{"formula": "VNbO4", "sg": "P21/c", "case": "(010) surface, 7.1 Å film", "xc": "PBE", "magnetic moment per atom [Bohr magnetons per atom]": 0.28}
{"formula": "PdNi", "sg": "P-6m2", "case": "(11-20) surface, 9.3 Å film", "xc": "PBEsol", "magnetic moment per atom [Bohr magnetons per atom]": 0.55}
{"formula": "Ni", "sg": "Fm-3m", "case": "(111) surface, 8.0 Å film", "xc": "AM05", "magnetic moment per atom [Bohr magnetons per atom]": 0.65}
{"formula": "L10 FeNi", "experiment": "Fe0.5Ni0.5 (alloy, Fm-3m): saturation moment per atom = 1.56 μB (single crystal, 300 K, disordered, volume magnetization)", "xc": "LDA", "magnetic moment per atom [Bohr magnetons per atom]": 1.62}
{"formula": "VTiO₄", "sg": "I4̄m2", "xc": "PBE", "magnetic moment per atom [Bohr magnetons per atom]": 0.16}
{"formula": "VOClBr", "sg": "Imm2", "case": "sheet, 3 layers", "xc": "vdW-DF-C09", "magnetic moment per atom [Bohr magnetons per atom]": 0.25}
{"formula": "SnCoCl₆", "sg": "R3", "case": "isolated sheet, N = 2 layers", "xc": "rev-vdW-DF2", "magnetic moment per atom [Bohr magnetons per atom]": 0.38}
{"formula": "MoCr₂S₆", "sg": "C2/m", "case": "isolated sheet, 1 monolayer", "xc": "PBE+D3(BJ)", "magnetic moment per atom [Bohr magnetons per atom]": 0.14}
{"formula": "O'3-NaNiO2", "sg": "C2/m", "case": "(100) surface, 7.5 Å film", "xc": "PBEsol", "magnetic moment per atom [Bohr magnetons per atom]": 0.25}
{"formula": "Au₄Cr", "sg": "I4/m", "xc": "PBE", "magnetic moment per atom [Bohr magnetons per atom]": 0.77}
{"formula": "NiAs-type chromium(II) telluride", "case": "(112̄0) surface plane, 6.1 Å thick film", "xc": "HSE06", "magnetic moment per atom [Bohr magnetons per atom]": 2.00}
{"formula": "Fe₈CN", "sg": "Fm3̄m", "xc": "AM05", "magnetic moment per atom [Bohr magnetons per atom]": 1.89}